Simulation summary

formula & space group & functional & remark & highest zone-center phonon frequency [cm-1] \\
\hline
Ta2AlScO8 & #65 & DFT-PBEsol & without LO-TO splitting & 824 \\
YHBrI & P63mc & vdW-DF3-opt1 & without LO-TO splitting & 1042 \\